Simulation summary

SrPaMo2O8 (space group I-4, #82)
functional: r2SCAN+U shifted to the HSE06 gap
long-wavelength index of refraction: 2.52
high-frequency dielectric constant ε_∞: 6.33
RI at 589 nm: 2.51
birefringence in the long-wavelength limit: 0.103
optical birefringence at 589 nm: 0.629
direct-transition absorption onset at α = 1 × 10⁴ cm⁻¹: 1.42 eV

BaV12S16 (space group Cm, #8)
functional: r2SCAN shifted to the HSE06 gap
long-wavelength index of refraction: 3.26
high-frequency dielectric constant ε_∞: 10.6
RI at 589 nm: 3.81
birefringence in the long-wavelength limit: 0.339
optical birefringence at 589 nm: 0.419
direct-transition absorption onset at α = 1 × 10⁴ cm⁻¹: 1.38 eV

ScSAt (space group Pmmn, #59)
functional: r2SCAN+rVV10 shifted to the HSE06 gap
long-wavelength index of refraction: 2.49
high-frequency dielectric constant ε_∞: 6.18
RI at 589 nm: 2.76
birefringence in the long-wavelength limit: 0.210
optical birefringence at 589 nm: 0.289
direct-transition absorption onset at α = 1 × 10⁴ cm⁻¹: 2.48 eV

BiB4O6(OH)3 (space group P-1)
functional: r2SCAN+rVV10 shifted to the HSE06 gap
long-wavelength index of refraction: 1.72
high-frequency dielectric constant ε_∞: 2.94
RI at 589 nm: 1.74
birefringence in the long-wavelength limit: 0.100
optical birefringence at 589 nm: 0.104
constringence: 47